Computed values

Crystal  Space group  Functional  Remark  Result
MgCu2SiS2Se2  Fmm2  SOGGA11  -  directionally averaged hole effective mass (harmonic mean) 0.503 m_0
tetragonal AlNaGeO4  I-4  r²SCAN+rVV10  doubtful  directionally averaged hole effective mass (harmonic mean) 2.993 m_0
orthorhombic NaYSTe  Cmmm  PBEsol  -  directionally averaged hole effective mass (harmonic mean) 0.286 m_0; G_Hill 31.72 GPa; Hill Young's modulus EH 79.38 GPa; highest phonon frequency at q = 0 for the cell used in the calculation 287.1 cm⁻¹; VRH Poisson's ratio 0.251; polycrystalline longitudinal sound velocity 4.663 km s⁻¹
monoclinic VRbOBr2Cl2  C2  r2SCAN  doubtful  directionally averaged hole effective mass (harmonic mean) 3.162 m_0
KNaPH  P3m1  r2SCAN  -  directionally averaged hole effective mass (harmonic mean) 1.081 m_0
cubic Ra3BaF8  Pm-3m  r2SCAN  -  directionally averaged hole effective mass (harmonic mean) 3.338 m_0; highest phonon frequency at q = 0 for the cell used in the calculation 307.4 cm⁻¹; enthalpy of mixing ΔH_mix from the Fm-3m end members RaF2 and BaF2 2.340 meV per atom
monoclinic In2LaSbTe6  Pm  LDA  doubtful  directionally averaged hole effective mass (harmonic mean) 0.425 m_0
Ga5P2AsBi2  C2  r2SCAN  doubtful: the gap is so narrow that the bands may be inverted  directionally averaged hole effective mass (harmonic mean) 0.048 m_0
tetragonal HgCdMg2Se4  I-42m  MS-PBEl  -  directionally averaged hole effective mass (harmonic mean) 0.340 m_0
rhombohedral Al5In2As5P2  R3m  r2SCAN  -  directionally averaged hole effective mass (harmonic mean) 0.320 m_0
PbB2S2OF2  Cm  r²SCAN+rVV10  doubtful  directionally averaged hole effective mass (harmonic mean) 1.113 m_0; highest phonon frequency at q = 0 for the cell used in the calculation 1080 cm⁻¹
rhombohedral PbNaSeCl  R3m  LDA  -  directionally averaged hole effective mass (harmonic mean) 0.750 m_0
K2RuO2Cl4  I4/mmm  r²SCAN+D3(BJ)  doubtful  directionally averaged hole effective mass (harmonic mean) 2.693 m_0
rhombohedral Cd5S2SeTe2  R3m  r²SCAN+D3(BJ)-ATM  -  directionally averaged hole effective mass (harmonic mean) 0.268 m_0
orthorhombic RuP4 (ruthenium tetraphosphide)  C2221  LAK  -  directionally averaged hole effective mass (harmonic mean) 0.444 m_0
monoclinic HfZn2O4  C2/m  PBEsol  -  directionally averaged hole effective mass (harmonic mean) 0.908 m_0; G_Hill 45.01 GPa; Hill Young's modulus EH 119.3 GPa; VRH Poisson's ratio 0.325; polycrystalline longitudinal sound velocity 4.991 km s⁻¹
Na2ZnGeS3Te  Cm  r2SCAN  -  directionally averaged hole effective mass (harmonic mean) 0.875 m_0
triclinic Al2Na2SeS3  P1  MS2  -  directionally averaged hole effective mass (harmonic mean) 1.930 m_0
trigonal Sc4SnTe7  P-3m1  rVV10  doubtful: the gap is so narrow that the bands may be inverted  directionally averaged hole effective mass (harmonic mean) 0.457 m_0
monoclinic RhTlLi2O4  P2/m  r2SCAN  -  directionally averaged hole effective mass (harmonic mean) 1.381 m_0
trigonal La2Cs2SSe3  P3m1  r2SCAN  -  directionally averaged hole effective mass (harmonic mean) 0.936 m_0
tetragonal PbBaF4  P4/mmm  PBEsol  -  directionally averaged hole effective mass (harmonic mean) 2.723 m_0; G_Hill 24.50 GPa; Hill Young's modulus EH 65.68 GPa; VRH Poisson's ratio 0.341; polycrystalline longitudinal sound velocity 3.975 km s⁻¹
tetragonal Na2N3Br  P4/mbm  r2SCAN  doubtful  directionally averaged hole effective mass (harmonic mean) 1.308 m_0
cubic HgMgNaSb  F-43m  r2SCAN  -  directionally averaged hole effective mass (harmonic mean) 0.141 m_0